Computed values

monoclinic HfO2 (P21/c), C on O's site next to Sc on Hf's site, charge 0, spin 1/2, on the O site with 3 Hf at a mean 2.08 Å, about C1 symmetry, nucleus: Hf with 6 O at 2.01 to 2.29 Å and 1 C at 2.49 Å, 2.49 Å from the atom with the most spin by DD-PBE0 on HSE06 geometries (remark: the isotropic part lacks core polarization) → isotropic hyperfine coupling constant of ¹⁷⁷Hf 82.3 MHz, ¹⁷⁷Hf dipolar HFC A_dip (A∥ = A_iso + 2A_dip) 6.92 MHz
ordered Hf0.5Zr0.5O2 (Pc, #7), Y substitutional on Zr next to an Y substitutional on Zr, polar orthorhombic phase, Hf and Zr in alternate (001) planes, charge -1, spin 1/2, about C1 symmetry, nucleus: Hf with 7 O at 2.09 to 2.25 Å, 2.1 Å from the atom with the most spin by HSE (remark: this charge is never the stable one; the isotropic part lacks core polarization) → isotropic hyperfine coupling constant of ¹⁷⁷Hf -19.9 MHz, ¹⁷⁷Hf dipolar HFC A_dip (A∥ = A_iso + 2A_dip) -0.68 MHz
hexagonal lanthanum sesquioxide (P-3m1, #164), F substitutional on O next to a Hf substitutional on La, charge -1, spin 1/2, on the O site with 6 La at a mean 2.73 Å, about C1 symmetry, nucleus: Hf with 5 O at 2.04 to 2.13 Å, part of the defect, 4.2 Å from the atom with the most spin by DD-PBE0 on HSE06 geometries (remark: the cell is far too small for this state; the isotropic part lacks core polarization) → isotropic hyperfine coupling constant of ¹⁷⁷Hf 0.69 MHz, ¹⁷⁷Hf dipolar HFC A_dip (A∥ = A_iso + 2A_dip) 1.06 MHz
wurtzite AlN (P63mc), Hf on Al's site next to a vacancy of Al, charge 0, spin 1, about Cs symmetry, nucleus: Hf with 5 N at 1.95 to 2.60 Å, part of the defect, 4.3 Å from the atom with the most spin by DD-PBE0 on HSE06 geometries (remark: the isotropic part lacks core polarization) → isotropic hyperfine coupling constant of ¹⁷⁷Hf -0.95 MHz, ¹⁷⁷Hf dipolar HFC A_dip (A∥ = A_iso + 2A_dip) 0.27 MHz
HfSiO4 (hafnium(IV) silicate) (I4_1/amd, #141), B substitutional on Si next to an O vacancy, charge +2, spin 1/2, about Cs symmetry, nucleus: Hf with 8 O at 2.10 to 2.31 Å, 4.07 Å from the atom with the most spin by PBEsol on HSE06 geometries (remark: the isotropic part lacks core polarization) → isotropic hyperfine coupling constant of ¹⁷⁷Hf -6.93 MHz, ¹⁷⁷Hf dipolar HFC A_dip (A∥ = A_iso + 2A_dip) 1.36 MHz
alpha-quartz silicon(IV) oxide (P3_221, #154), Hf substitutional on Si next to interstitial O, charge +2, spin 1, about C1 symmetry, nucleus: Hf with 6 O at 1.89 to 2.62 Å, part of the defect, 3.44 Å from the atom with the most spin by PBEsol on HSE06 geometries (remark: the isotropic part lacks core polarization) → isotropic hyperfine coupling constant of ¹⁷⁷Hf -1.31 MHz, ¹⁷⁷Hf dipolar HFC A_dip (A∥ = A_iso + 2A_dip) 0.02 MHz
cubic yttrium sesquioxide, Hf substitutional on Y next to a N substitutional on O, charge +1, spin 1/2, on the Y site with 6 O at a mean 2.28 Å, about C1 symmetry, nucleus: Hf with 5 O at 2.10 to 2.18 Å and 1 N at 2.14 Å, part of the defect, 2.14 Å from the atom with the most spin by r2SCAN on HSE06 geometries (remark: the isotropic part lacks core polarization) → isotropic hyperfine coupling constant of ¹⁷⁷Hf -33.8 MHz, ¹⁷⁷Hf dipolar HFC A_dip (A∥ = A_iso + 2A_dip) -0.68 MHz